Al2SbAs (space group P-4m2), Mn on Al's site by HSE06 hybrid DFT (remark: further charges may be stable) => trap level Et − Ev (0/-) 0.52 eV, trap depth Ec − Et (0/-) 0.86 eV
orthorhombic BiAuNa2 (space group Cmcm, orthorhombic), (110) surface plane, terminated by a half-occupied layer of Na over Bi, from the bulk band edges by HSE06 hybrid DFT => valence band maximum below the vacuum level 3.54 eV
monoclinic RuRhS4 (space group P21/c, monoclinic), (010) surface plane, terminated by 2 S over RhRu by r2SCAN meta-GGA => average surface stress (fxx + fyy)/2 (positive in tension) 2.3 N/m
tetragonal MgBaAsF (space group P4/nmm, tetragonal), missing Mg atom by r2SCAN with HSE06 band edges (remark: further charges may be stable) => trap level Et − Ev (2+/-) 0.34 eV, trap depth Ec − Et (2+/-) 1.86 eV, trap level Et − Ev (-/2-) 0.75 eV, trap depth Ec − Et (-/2-) 1.45 eV